Compound; Symmetry; Case; Functional; Remark; Result
ThBiY2O4; P4/mmm, tetragonal; -; r²SCAN; -; "density 7.78 g cm⁻³; energy relative to competing phases 18 meV/atom; cohesive energy per atom 6.87 eV per atom; DOS at the Fermi level 0.08 per eV per atom"
KN3H; P1, triclinic; -; HSE; without LO-TO splitting; maximum zone-center phonon frequency (no LO-TO splitting) 3581 cm^-1
CaBeSiO4; Cc; -; HSE; -; computed direct band gap 6.87 eV
MgIn2Ga2O7; P63mc; temperature: 300; Boltzmann equation in PET-MAD, on a structure that the potential relaxed and DFT didn't; -; "Tr(κL)/3 at 300 K (BTE, ML interatomic potential) 15.39 W m⁻¹ K⁻¹; MLIP-BTE average κ_lat at 300 K with no isotope scattering 15.59 W m⁻¹ K⁻¹; avg. phonon linewidth/frequency (300 K, BTE, ML potential) 1.35 %; off-diagonal fraction κOD/κL at 300 K (phonon Boltzmann transport, MLFF) 2.46 %; four-phonon scattering fraction for heat-carrying phonons at 300 K (BTE, MLIP) 3.4 %; phonon mean free path at 50% cumulative lattice thermal conductivity at 300 K (BTE, machine-learning potential) 40.7 nm"
KLi4Mg2Bi2Sb; R3m; temperature: 600, bands: hse06, carriers: electrons, doping: 19; phonons at Γ and the response to a field (r2SCAN+rVV10); -; "DC dielectric constant specified in the AMSET settings 17.1; polar phonon effective energy ħω_eff 24 meV"
ZnCdMg30O32; P4/mmm, tetragonal; -; DD-r2SCANH with spin-orbit coupling; -; computed VBM–CBM gap 7.69 eV
LiCa2SbO; P4/mmm; (211) surface; r2SCAN+rVV10; -; surface formation energy 1.00 J/m²
Ni3N; P6_322, hexagonal; -; r²SCAN; -; "λ⟨ω²⟩ (r2SCAN, with any SOC correction) 345 meV²; Allen–Dynes logarithmic average frequency 23.0 meV"